Relaxed structures from a DFT study of interstitial O near the interface of amorphous Al2O3 on amorphous InGa3Zn2O8

They can include metastable forms and reference structures, such as a clean host or a free molecule. Learned potentials proposed many of the starting structures, and made any amorphous part.

A periodic cell (Al52Ga30In10O159Zn20), relaxed in r2SCAN:
271
Lattice="11 0 0 0 11 0 0 0 25.3497" pbc="T T T"
Ga 8.344 3.898 0.224
O 7.85 9.37 0.229
O 0.265 9.898 0.283
In 2.492 3.896 0.431
Zn 7.547 0.32 0.709
Zn 3.576 0.679 0.674
O 5.597 7.19 0.742
Ga 9.569 9.082 0.934
Ga 5.524 5.228 0.954
Ga 3.411 7.334 1.001
O 5.761 3.182 1.201
O 3.666 5.463 1.153
O 8.929 5.458 1.154
O 1.492 7.72 1.2
In 10.963 6.181 1.254
O 8.962 2.815 1.604
O 2.966 2.288 1.679
Zn 10.91 2.858 1.699
O 3.276 10.104 1.723
O 0.344 0.976 1.761
Zn 1.425 9.709 1.902
O 8.974 10.547 2.138
O 6.263 0.341 2.181
O 0.763 4.456 2.336
O 9.859 7.792 2.341
Ga 6.032 2.087 2.611
O 6.001 5.498 2.788
Zn 8.292 6.406 2.763
O 3.915 7.819 2.771
O 7.247 7.998 3.099
Ga 10.28 0.367 3.168
Zn 8.681 3.684 3.262
Ga 5.61 7.28 3.298
Ga 3.842 9.859 3.442
Ga 2.815 2.005 3.46
In 7.285 10.011 3.478
O 0.379 9.83 3.615
O 7.28 2.446 3.928
O 4.644 2.53 3.862
Zn 4.772 4.564 3.895
O 0.95 6.712 3.882
Ga 10.714 8.067 3.97
O 2.858 0.337 4.132
Ga 1.264 4.806 4.084
O 10.022 1.864 4.275
O 8.727 5.243 4.294
Zn 2.8 7.125 4.316
O 5.41 9.771 4.394
O 1.754 2.941 4.59
O 3.11 5.201 4.666
O 8.685 10.682 4.919
O 2.948 8.903 5.033
O 5.153 7.217 5.136
Zn 1.608 10.339 5.148
Ga 8.326 1.529 5.196
Ga 5.501 2.445 5.554
O 5.92 4.252 5.604
O 10.074 8.014 5.664
O 0.544 4.706 5.842
Zn 10.723 2.909 5.869
Ga 4.613 8.845 5.959
O 6.668 1.135 6.091
In 7.835 4.989 6.202
Zn 4.829 5.845 6.383
O 8.767 2.874 6.483
In 2.46 3.848 6.534
Zn 10.797 6.345 6.621
O 4.072 2.422 6.742
In 9.185 9.598 6.704
O 0.633 10.282 6.754
O 4.551 10.438 6.992
O 7.15 9.177 7.216
O 0.976 2.457 7.448
Ga 6.33 10.805 7.361
O 9.22 5.746 7.471
O 1.364 7.061 7.549
O 6.347 6.003 7.617
O 3.679 5.075 7.727
Zn 1.528 0.601 7.826
O 4.251 8.044 7.764
Ga 0.916 8.76 7.868
O 8.944 0.289 8.05
Ga 4.484 1.914 8.455
In 8.072 2.213 8.466
O 10.162 8.925 8.541
O 6.164 1.151 8.685
Zn 2.967 6.7 8.699
In 6.231 7.812 8.743
Ga 3.902 9.774 8.681
O 3.19 0.731 8.912
Ga 5.486 4.819 8.92
O 2.095 9.494 9.034
O 7.167 3.998 9.078
Ga 0.41 2.741 9.229
Zn 8.846 5.136 9.238
O 9.684 3.224 9.503
O 5.534 9.675 9.619
O 0.332 0.867 9.731
O 4.542 3.288 9.67
O 1.675 3.963 9.791
Ga 9.666 10.912 9.76
O 4.887 6.293 9.913
O 7.848 7.278 9.933
Ga 9.559 7.915 9.96
O 10.207 6.251 10.29
Zn 2.057 0.1 10.468
O 8.258 0.989 10.526
Zn 6.345 0.202 10.556
O 2.304 6.944 10.7
Ga 3.114 3.328 10.824
O 9.785 9.483 11.03
In 0.864 5.433 11.158
O 3.128 9.863 11.456
O 2.469 1.783 11.581
In 9.174 2.591 11.617
Zn 7.806 6.279 11.648
Ga 4.347 6.393 11.697
O 0.02 3.549 11.947
O 5.353 1.072 11.981
O 3.486 4.684 12.032
Ga 2.259 8.367 11.957
O 8.302 4.495 12.094
O 6.049 6.837 12.337
Zn 3.819 0.111 12.802
O 10.281 1.112 12.839
Ga 1.086 1.551 12.84
O 8.555 7.731 12.949
Ga 9.826 9.09 12.875
O 3.513 7.476 13.027
O 0.644 8.351 12.983
Ga 6.202 2.108 13.157
O 0.669 5.654 13.274
O 1.935 0.065 13.54
O 8.01 2.215 13.549
O 6.011 3.888 13.505
Ga 6.766 8.096 13.482
O 6.696 9.891 13.598
Al 0.054 4.074 13.659
Zn 4.099 4.222 13.773
Al 7.862 4.179 13.779
O 1.248 2.862 14.089
Al 0.719 7.079 14.25
O 9.698 10.027 14.465
Ga 9.406 0.958 14.561
O 9.551 4.093 14.58
O 4.798 0.453 14.787
O 7.508 5.644 14.79
O 5.37 1.819 14.892
Al 3.749 7.511 14.853
O 4.195 5.724 15.055
O 5.79 7.608 15.075
O 3.381 9.309 15.094
Al 6.438 10.654 15.12
Al 2.022 10.499 15.177
O 2.078 6.828 15.285
O 10.363 7.29 15.317
O 3.197 3.513 15.519
Al 5.883 5.823 15.62
Al 8.814 6.497 15.711
O 7.898 0.462 15.763
O 10.49 1.92 15.883
Al 1.407 2.541 15.858
Al 2.483 5.177 15.9
Al 9.995 8.988 15.968
O 2.247 0.996 16.069
O 0.798 4.306 16.142
O 8.311 8.21 16.105
O 0.707 9.655 16.054
Al 4.667 2.876 16.245
Al 9.847 3.604 16.39
O 5.825 4.173 16.477
O 5.818 9.756 16.491
Al 4.126 9.394 16.728
Al 6.65 8.198 16.759
O 8.112 2.892 16.929
O 9.019 5.204 16.933
O 4.088 7.675 17.006
O 6.714 6.383 17.194
Al 7.967 1.211 17.396
Al 7.359 4.442 17.365
O 2.672 5.332 17.638
O 2.949 10.224 17.627
O 4.351 1.972 17.659
O 1.578 2.555 17.821
Al 1.2 9.627 17.784
Al 2.713 1.043 17.924
O 10.25 9.11 18.098
O 10.327 3.467 18.23
Al 2.944 7.003 18.164
O 6.572 0.617 18.312
Al 1.222 4.358 18.258
O 1.473 7.968 18.254
O 9.391 0.792 18.403
O 6.927 8.545 18.485
O 0.948 0.21 18.593
Al 10.952 1.811 18.551
O 0.17 5.748 18.583
Al 9.527 5.063 18.976
Al 7.317 6.841 18.958
Al 10.816 7.444 18.968
O 7.571 4.789 19.091
O 9.058 6.874 19.119
Al 5.197 1.561 19.209
Al 9.51 10.253 19.325
Al 6.442 10.075 19.387
O 4.788 9.359 19.647
O 3.463 0.944 19.663
O 3.533 6.819 19.795
O 1.923 4.26 20.044
O 6.025 2.916 20.126
O 6.023 6.447 20.106
O 8.025 10.104 20.23
O 0.502 1.893 20.267
Al 1.04 0.15 20.481
Al 6.202 4.704 20.531
O 5.777 0.469 20.621
Al 4.97 7.84 20.647
O 2.168 9.747 20.588
O 9.851 4.706 20.695
O 0.256 7.501 20.688
Al 3.845 10.479 20.676
Al 2.993 5.49 20.803
O 10.493 10.323 20.764
Al 1.36 3.047 21.224
O 4.424 4.601 21.382
Al 6.632 1.821 21.482
Al 1.799 8.151 21.539
Al 0.115 5.829 21.55
O 6.316 8.594 21.617
O 1.875 6.252 21.932
O 3.659 8.219 21.897
Al 7.677 9.578 21.892
O 8.311 2.347 21.973
O 7.245 4.881 22.036
O 2.74 2.447 22.236
Al 8.928 4.21 22.151
O 1.069 0.391 22.278
O 0.492 3.989 22.403
O 3.98 10.938 22.484
Al 10.687 10.172 22.591
Al 4.179 3.393 22.658
O 9.162 9.057 22.723
O 5.679 2.465 22.841
O 9.851 6.037 22.786
O 7.168 0.104 22.853
Al 2.541 0.827 23.04
O 0.88 8.825 23.043
Al 6.63 5.771 23.449
O 5.054 6.39 23.445
Al 8.506 1.362 23.464
Al 4.268 7.913 23.492
Al 5.439 10.803 23.529
Al 9.303 7.476 23.56
O 10.005 0.476 23.882
O 9.303 3.761 23.941
Al 0.069 3.973 24.075
O 7.632 7.114 24.05
O 5.437 9.145 24.157
O 4.073 3.486 24.422
O 2.937 8.019 24.645
O 2.134 0.563 24.699
Al 5.734 2.599 24.764
O 6.674 4.58 24.828
Al 1.109 8.391 24.788
O 5.152 0.868 24.903
O 7.561 1.919 24.868
O 0.95 5.171 25.008
O 10.318 7.705 25.003
O 0.537 2.601 25.092
Al 6.633 8.199 25.077
Al 0.424 0.754 25.234

A periodic cell (Al52Ga30In10O159Zn20, charge -1, net moment 1 μB), relaxed in r2SCAN:
271
Lattice="11 0 0 0 11 0 0 0 25.3497" pbc="T T T"
Ga 8.346 3.884 0.228
O 7.851 9.355 0.244
O 0.268 9.894 0.28
In 2.495 3.896 0.42
Zn 7.553 0.31 0.705
Zn 3.587 0.688 0.685
O 5.637 7.185 0.811
Ga 9.573 9.074 0.941
Ga 5.53 5.22 0.955
Ga 3.384 7.325 1.022
O 5.766 3.172 1.205
O 8.923 5.444 1.17
O 3.67 5.462 1.155
O 1.478 7.716 1.21
In 10.952 6.172 1.254
O 8.962 2.803 1.611
O 2.97 2.3 1.682
Zn 10.914 2.859 1.696
O 3.283 10.111 1.729
O 0.344 0.975 1.756
Zn 1.432 9.725 1.893
O 8.98 10.541 2.14
O 6.274 0.336 2.179
O 0.757 4.46 2.343
O 9.86 7.781 2.349
Ga 6.042 2.08 2.615
O 6.008 5.479 2.796
Zn 8.297 6.391 2.791
O 3.904 7.825 2.774
O 7.26 7.987 3.143
Ga 10.282 0.368 3.166
Zn 8.692 3.66 3.279
Ga 5.61 7.273 3.254
Ga 3.845 9.863 3.449
Ga 2.825 2.018 3.464
In 7.291 10.007 3.481
O 0.385 9.831 3.605
O 7.282 2.424 3.947
O 4.657 2.523 3.869
Zn 4.79 4.556 3.916
O 0.987 6.723 3.891
Ga 10.737 8.064 3.964
O 2.859 0.348 4.125
Ga 1.278 4.817 4.084
O 10.024 1.865 4.272
O 8.737 5.22 4.311
Zn 2.834 7.135 4.369
O 5.416 9.802 4.397
O 1.756 2.947 4.588
O 3.124 5.194 4.673
O 8.694 10.68 4.917
O 2.961 8.932 5.05
O 5.124 7.236 5.108
Zn 1.608 10.358 5.137
Ga 8.339 1.52 5.221
Ga 5.525 2.435 5.561
O 5.942 4.247 5.616
O 10.077 8.001 5.646
O 0.558 4.712 5.839
Zn 10.743 2.912 5.861
Ga 4.643 8.878 5.969
O 6.694 1.142 6.14
In 7.856 4.981 6.234
Zn 4.857 5.867 6.367
O 8.799 2.863 6.497
In 2.476 3.865 6.537
Zn 10.809 6.347 6.623
O 4.082 2.433 6.734
In 9.179 9.581 6.691
O 0.604 10.307 6.721
O 4.585 10.472 7.007
O 7.145 9.165 7.202
O 0.992 2.468 7.44
Ga 6.365 10.808 7.433
O 9.255 5.728 7.489
O 1.412 7.077 7.481
O 6.369 6.036 7.591
O 3.704 5.102 7.715
Zn 1.534 0.602 7.812
O 4.275 8.077 7.768
Ga 0.925 8.765 7.806
O 8.895 0.261 8.063
Ga 4.495 1.926 8.447
In 8.081 2.225 8.489
O 10.173 8.869 8.472
O 6.172 1.178 8.729
Zn 2.987 6.737 8.677
Ga 3.915 9.808 8.69
In 6.253 7.823 8.759
O 3.195 0.757 8.913
Ga 5.502 4.845 8.895
O 7.183 4.027 9.028
O 2.089 9.541 8.957
Ga 0.415 2.775 9.217
Zn 8.87 5.151 9.277
O 9.69 3.231 9.524
O 4.564 3.316 9.644
O 5.571 9.717 9.608
O 0.314 0.888 9.687
O 1.683 4.001 9.754
Ga 9.65 10.938 9.765
O 4.924 6.329 9.886
O 7.883 7.227 9.919
Ga 9.587 7.895 9.915
O 10.284 6.261 10.266
Zn 1.985 0.114 10.43
O 8.273 1.008 10.543
Zn 6.338 0.252 10.626
O 2.343 7.019 10.677
Ga 3.131 3.38 10.782
O 9.818 9.477 10.963
In 0.932 5.472 11.179
O 3.1 9.931 11.404
O 2.489 1.826 11.529
In 9.212 2.583 11.663
Zn 7.797 6.297 11.705
Ga 4.336 6.477 11.658
O 3.47 4.777 11.944
O 0.096 3.561 11.957
Ga 2.268 8.436 11.967
O 5.433 1.037 12.123
O 8.405 4.52 12.102
O 6.037 6.929 12.314
Zn 3.714 0.38 12.667
O 10.378 1.137 12.81
Ga 9.844 9.086 12.806
Ga 1.143 1.679 12.854
O 8.512 7.799 12.902
O 3.507 7.523 13.017
O 0.66 8.38 12.984
O 0.635 5.717 13.274
O 1.948 0.131 13.517
Ga 6.219 1.939 13.51
O 6.176 3.787 13.491
Ga 6.738 8.18 13.515
O 8.127 2.13 13.622
Zn 4.251 4.184 13.591
Al 0.074 4.123 13.666
Al 7.923 4.153 13.777
O 6.683 9.961 13.783
O 1.29 2.959 14.142
O 4.032 2.389 14.238
Al 0.704 7.122 14.286
O 9.717 10.043 14.344
Ga 9.504 0.975 14.561
O 9.586 4.106 14.594
O 7.52 5.655 14.743
Al 3.747 7.496 14.836
O 4.157 5.635 14.974
O 5.719 7.556 15.047
O 3.326 9.325 15.085
Al 1.962 10.507 15.142
O 5.934 1.325 15.26
O 2.08 6.825 15.291
O 10.313 7.347 15.312
Al 6.677 10.74 15.332
Al 5.864 5.708 15.551
Al 8.781 6.505 15.718
O 10.554 1.934 15.889
Al 1.447 2.554 15.915
O 3.112 3.462 15.889
Al 2.513 5.166 15.92
Al 9.867 9.079 15.907
O 8.285 0.189 16.006
Al 4.733 2.575 15.992
O 0.621 9.703 16.043
O 2.239 0.96 16.079
O 8.216 8.21 16.063
O 0.768 4.329 16.227
Al 9.888 3.611 16.404
O 5.836 4.043 16.353
O 5.762 9.773 16.475
Al 6.523 8.147 16.716
Al 4.075 9.415 16.699
O 8.166 2.846 16.921
O 8.991 5.19 16.925
O 4.091 7.692 16.997
O 6.651 6.32 17.146
Al 7.32 4.365 17.314
Al 8.075 1.193 17.468
O 4.393 1.849 17.578
O 2.647 5.388 17.661
O 2.917 10.197 17.661
Al 1.142 9.644 17.771
Al 2.738 1.034 17.92
O 1.571 2.531 17.876
O 10.217 9.126 18.142
Al 1.206 4.376 18.238
Al 2.925 7.047 18.165
O 1.438 7.985 18.243
O 6.638 0.588 18.316
O 10.328 3.469 18.262
O 6.864 8.5 18.437
O 0.935 0.197 18.642
O 9.42 0.842 18.566
Al 10.98 1.824 18.618
O 0.146 5.755 18.617
Al 7.277 6.802 18.898
Al 9.5 5.055 18.961
Al 10.78 7.456 18.963
Al 5.216 1.544 19.147
O 7.532 4.762 19.051
O 9.016 6.862 19.097
Al 6.454 10.046 19.341
Al 9.517 10.254 19.379
O 3.484 0.956 19.662
O 4.811 9.354 19.691
O 3.516 6.849 19.799
O 1.922 4.264 20.044
O 6.004 2.912 20.107
O 6.01 6.437 20.093
O 8.009 10.009 20.233
O 0.521 1.881 20.329
Al 1.041 0.135 20.516
Al 6.194 4.698 20.505
O 5.791 0.465 20.607
O 2.192 9.752 20.627
O 9.813 4.709 20.695
O 0.232 7.517 20.687
Al 4.967 7.829 20.666
Al 3.869 10.506 20.675
Al 2.982 5.5 20.785
O 10.487 10.321 20.82
Al 1.381 3.06 21.233
O 4.415 4.617 21.389
Al 6.61 1.83 21.457
Al 0.093 5.835 21.524
Al 1.798 8.144 21.54
O 6.3 8.524 21.703
O 1.854 6.249 21.916
O 3.654 8.175 21.926
Al 7.659 9.53 21.905
O 8.293 2.33 21.976
O 7.228 4.872 22.031
Al 8.912 4.196 22.149
O 1.076 0.364 22.324
O 2.745 2.444 22.254
O 0.486 3.991 22.398
O 3.996 10.932 22.497
Al 10.685 10.155 22.622
Al 4.182 3.4 22.657
O 9.152 9.042 22.749
O 5.679 2.466 22.837
O 9.855 6.033 22.792
O 7.166 0.063 22.872
Al 2.553 0.82 23.054
O 0.874 8.8 23.057
Al 8.485 1.326 23.454
Al 6.628 5.76 23.452
O 5.051 6.37 23.537
Al 4.273 7.9 23.514
Al 5.444 10.781 23.547
Al 9.302 7.462 23.571
O 9.993 0.468 23.897
O 9.296 3.77 23.942
Al 0.062 3.984 24.066
O 7.636 7.091 24.072
O 5.426 9.133 24.205
O 4.08 3.486 24.425
O 2.144 0.575 24.718
O 2.937 8.012 24.666
Al 5.741 2.596 24.761
O 6.678 4.561 24.831
Al 1.107 8.377 24.796
O 5.158 0.866 24.907
O 7.564 1.908 24.866
O 0.95 5.172 25.009
O 10.314 7.694 25.017
O 0.531 2.608 25.087
Al 6.637 8.179 25.097
Al 0.424 0.757 25.227

A periodic cell (Al52Ga30In10O159Zn20, charge +2, net moment 2 μB), relaxed in r2SCAN:
271
Lattice="11 0 0 0 11 0 0 0 25.3497" pbc="T T T"
Ga 8.338 3.898 0.217
O 7.857 9.391 0.216
O 0.263 9.903 0.286
In 2.481 3.899 0.435
O 5.552 7.175 0.624
Zn 7.578 0.345 0.727
Zn 3.564 0.686 0.696
Ga 9.57 9.093 0.932
Ga 5.511 5.222 0.954
Ga 3.408 7.335 1.004
O 8.924 5.463 1.139
O 5.769 3.208 1.199
O 3.655 5.463 1.163
O 1.497 7.727 1.2
In 10.966 6.186 1.258
O 8.967 2.824 1.596
O 2.965 2.297 1.685
Zn 10.914 2.856 1.718
O 3.279 10.102 1.731
O 0.354 0.976 1.772
Zn 1.425 9.716 1.91
O 8.983 10.561 2.133
O 6.272 0.367 2.185
O 0.761 4.462 2.337
O 9.857 7.803 2.335
Ga 6.041 2.112 2.61
Zn 8.283 6.439 2.735
O 6.003 5.537 2.772
O 3.937 7.817 2.765
O 7.223 8.035 2.991
Ga 10.289 0.366 3.179
Zn 8.677 3.744 3.226
Ga 5.619 7.304 3.345
Ga 3.855 9.879 3.446
Ga 2.82 2.018 3.468
In 7.292 10.03 3.47
O 0.387 9.834 3.629
O 4.647 2.565 3.848
O 7.296 2.505 3.908
Zn 4.766 4.596 3.874
O 0.937 6.72 3.866
Ga 10.705 8.076 3.969
O 2.872 0.351 4.146
Ga 1.261 4.823 4.084
O 10.044 1.876 4.269
O 8.73 5.294 4.275
Zn 2.779 7.143 4.277
O 5.426 9.754 4.39
O 1.76 2.967 4.594
O 3.117 5.234 4.674
O 8.698 10.703 4.904
O 2.964 8.9 5.021
Ga 8.342 1.565 5.159
O 5.22 7.226 5.173
Zn 1.626 10.337 5.16
Ga 5.505 2.488 5.534
O 5.924 4.292 5.593
O 10.064 8.022 5.661
O 0.542 4.732 5.847
Zn 10.742 2.92 5.851
O 6.669 1.153 6.01
Ga 4.612 8.836 5.96
In 7.843 5.017 6.178
Zn 4.824 5.853 6.391
O 8.771 2.911 6.459
In 2.467 3.871 6.527
Zn 10.802 6.372 6.628
O 4.08 2.441 6.723
In 9.212 9.623 6.695
O 0.696 10.272 6.792
O 4.566 10.433 6.977
O 7.177 9.213 7.252
Ga 6.346 10.833 7.26
O 0.992 2.482 7.442
O 9.208 5.784 7.478
O 6.346 6.023 7.634
O 1.351 7.077 7.589
O 3.682 5.09 7.735
Zn 1.534 0.631 7.848
O 4.247 8.05 7.774
Ga 0.949 8.781 7.94
O 9.018 0.332 8
Ga 4.501 1.913 8.423
In 8.117 2.235 8.434
O 6.195 1.161 8.608
O 10.168 8.947 8.552
Zn 2.949 6.689 8.732
Ga 3.918 9.782 8.668
In 6.216 7.845 8.757
O 3.227 0.71 8.89
Ga 5.49 4.83 8.923
O 7.17 4 9.067
O 2.134 9.468 9.144
Ga 0.412 2.755 9.211
Zn 8.818 5.148 9.238
O 9.697 3.257 9.533
O 4.543 3.288 9.639
O 0.371 0.876 9.71
O 5.486 9.676 9.713
Ga 9.723 10.92 9.715
O 1.619 4.029 9.803
O 4.86 6.289 9.935
Ga 9.524 7.931 9.946
O 7.807 7.321 9.963
Zn 6.441 0.263 10.428
O 10.093 6.255 10.384
Zn 2.181 0.108 10.508
O 8.305 1.002 10.459
O 2.197 6.906 10.695
Ga 3.106 3.381 10.763
O 9.807 9.492 11.011
In 0.764 5.412 11.201
O 2.351 1.849 11.42
In 9.085 2.612 11.628
O 3.103 9.82 11.602
Ga 4.391 6.343 11.731
Zn 7.826 6.308 11.687
O 5.495 0.998 11.949
Ga 2.223 8.277 11.942
O 3.516 4.661 12.036
O 10.96 3.539 12.08
O 8.185 4.472 12.122
O 6.055 6.853 12.375
Ga 0.901 1.843 12.537
Zn 4.609 10.375 12.593
O 10.253 1.05 12.757
Ga 9.843 9.127 12.836
O 3.524 7.45 13.015
O 8.461 7.872 12.962
O 0.648 8.377 13.034
Ga 6.156 1.925 13.342
O 0.623 5.67 13.294
O 1.774 0.119 13.543
O 8.01 2.132 13.594
Ga 6.705 8.117 13.555
O 3.074 0.479 13.68
O 5.957 3.714 13.654
O 6.207 9.933 13.722
Zn 4.051 4.103 13.766
Al 7.806 4.114 13.813
Al 0.133 4.106 13.917
O 1.317 2.766 14.025
Al 0.694 7.079 14.294
O 9.674 10.037 14.425
Ga 9.421 0.965 14.53
O 9.493 4.046 14.602
O 7.466 5.622 14.779
Al 3.726 7.45 14.84
O 4.175 5.666 15.039
O 5.478 1.37 15.052
O 5.736 7.578 15.106
O 3.335 9.237 15.115
O 2.073 6.793 15.296
O 10.307 7.281 15.329
Al 2.015 10.419 15.251
Al 6.378 10.839 15.277
O 3.264 3.403 15.508
Al 5.852 5.751 15.635
Al 8.755 6.475 15.732
O 7.99 0.348 15.835
Al 1.447 2.5 15.8
O 0.802 4.297 15.825
O 10.505 1.903 15.858
Al 2.516 5.109 15.865
Al 9.919 8.993 15.923
O 2.243 0.942 16.064
Al 4.777 2.678 16.149
O 8.24 8.213 16.066
O 0.646 9.632 16.061
Al 9.787 3.549 16.384
O 5.82 4.097 16.482
O 5.718 9.785 16.5
Al 6.579 8.192 16.739
Al 4.065 9.313 16.758
O 8.109 2.844 16.945
O 8.993 5.168 16.939
O 4.086 7.609 17.048
O 6.7 6.355 17.183
Al 8.002 1.17 17.426
Al 7.331 4.391 17.38
O 4.348 1.914 17.641
O 2.607 5.27 17.613
O 2.896 10.18 17.621
O 1.576 2.57 17.762
Al 1.136 9.6 17.805
Al 2.71 1.023 17.921
O 10.238 9.102 18.142
O 10.353 3.459 18.192
Al 2.893 6.94 18.155
O 1.446 7.936 18.249
O 6.58 0.6 18.307
Al 1.242 4.317 18.373
O 9.399 0.784 18.454
Al 10.956 1.795 18.538
O 6.894 8.536 18.457
O 0.948 0.212 18.586
O 0.173 5.715 18.604
Al 7.298 6.826 18.928
Al 9.511 5.045 18.962
Al 10.795 7.421 18.967
O 7.557 4.763 19.096
O 9.042 6.854 19.085
Al 5.182 1.555 19.2
Al 6.431 10.072 19.355
Al 9.497 10.235 19.36
O 3.446 0.927 19.66
O 4.793 9.332 19.679
O 3.511 6.773 19.784
O 6.003 2.9 20.131
O 1.944 4.227 20.084
O 6.018 6.44 20.099
O 0.516 1.9 20.248
O 7.994 10.044 20.24
Al 1.038 0.151 20.482
Al 6.201 4.688 20.529
O 5.761 0.448 20.605
Al 4.919 7.786 20.626
O 2.16 9.736 20.59
O 9.842 4.692 20.684
O 0.226 7.488 20.693
Al 3.84 10.479 20.686
Al 2.989 5.475 20.838
O 10.483 10.335 20.785
Al 1.357 3.014 21.263
O 4.429 4.606 21.41
Al 6.625 1.796 21.481
Al 1.768 8.154 21.547
Al 0.091 5.809 21.559
O 6.303 8.565 21.631
O 1.851 6.257 21.928
O 3.645 8.189 21.89
Al 7.676 9.593 21.926
O 8.303 2.346 21.95
O 7.241 4.877 22.029
Al 8.918 4.19 22.137
O 1.071 0.409 22.273
O 2.745 2.438 22.258
O 0.482 3.987 22.406
O 3.975 10.923 22.49
Al 10.683 10.194 22.611
Al 4.185 3.381 22.67
O 9.159 9.063 22.734
O 7.16 0.125 22.835
O 5.67 2.434 22.844
O 9.831 6.019 22.793
O 0.873 8.836 23.045
Al 2.54 0.818 23.056
Al 6.654 5.777 23.442
O 5.079 6.438 23.374
Al 8.525 1.415 23.472
Al 4.261 7.957 23.5
Al 5.438 10.854 23.537
Al 9.316 7.476 23.562
O 10.005 0.494 23.884
O 9.294 3.712 23.926
O 7.635 7.133 24.033
Al 0.06 3.968 24.083
O 5.47 9.168 24.106
O 4.084 3.515 24.426
O 2.939 8.037 24.644
O 2.131 0.551 24.709
Al 5.729 2.608 24.774
O 6.67 4.594 24.812
Al 1.106 8.402 24.796
O 5.131 0.886 24.919
O 7.548 1.929 24.87
O 0.939 5.175 25.003
O 10.324 7.707 25.003
O 0.545 2.603 25.099
Al 6.649 8.223 25.065
Al 0.427 0.76 25.251
